Ti4CoNi7 (P2/m, #10) by HSE (remark: doubtful: the cell and its end members may not have kept one structure) -> ΔE_mix vs. Fd-3m TiCo2 and Fd-3m TiNi2 -16.74 meV per atom
Ti4Co7Ni (P2/m, #10) by HSE (remark: doubtful: the cell and its end members may not have kept one structure) -> ΔE_mix vs. Fd-3m TiCo2 and Fd-3m TiNi2 0.051 meV per atom